Simulation summary

* OH-terminated α-cristobalite SiO<sub>2</sub>(101) with 4.9 single Si-OH groups per nm², band of the O-H stretch of weakly hydrogen-bonded OH bonded to Si (the lower in wavenumber of 2 such; 2 modes per cell) at the reacting site before the step O-H* + SiMe3(NEt2) → O-SiMe2(NEt2)* + CH4, 1.6 nm² surface cell: r²SCAN+rVV10 (remark: not checked against measurements) IR band intensity per simulation cell (electric field along the surface normal) 35 km/mol